{"compound": "Zr₄GaGe₇", "space_group": "C2", "method": "TM", "density of states N(E) averaged over approximately E_F ± 0.4 eV [states/eV per atom]": 0.238}
{"compound": "Cs₂TeOF₄", "space_group": "Cmcm", "system": "Se(Te) center, site fraction 1/4", "method": "HSE", "calculated largest spacing between adjacent energy levels near the Fermi level [eV]": 6.659, "calculated energy gap between occupied and unoccupied states [eV]": 6.659}
{"compound": "O1-NiO2", "space_group": "P-3m1", "system": "Mg substituting for Ni, 1 in 9", "method": "r²SCAN+rVV10", "M_tot per cell [μ_B]": 2, "largest on-site spin moment [μ_B]": 0.271}
{"compound": "Ca5MnP4", "space_group": "Cm", "method": "r²SCAN", "remark": "not the ground state", "unit-cell parameter a [Å]": 16.53, "cell parameter along the b axis [Å]": 4.092, "lattice parameter c [Å]": 7.185}
{"compound": "RbTl₃La₂In₂O₈", "space_group": "C2/m", "method": "HSE", "formation energy per atom [eV atom⁻¹]": -1.8}
{"compound": "La2SeF2Cl2", "space_group": "R-3m", "system": "sheet, 1 layer", "method": "HSE06+D3", "effective mass of electrons [m_e]": 0.50}
{"compound": "NbVB", "space_group": "I4/mmm", "system": "(100) surface, 4.9 Å thick film", "method": "r²SCAN", "E_surf [J m⁻²]": 3.4}
{"compound": "LiYPo2", "space_group": "R-3m", "system": "(11-20) surface, 13.1 Å film", "method": "rev-vdW-DF2", "calculated minimum direct energy gap [eV]": 1.001}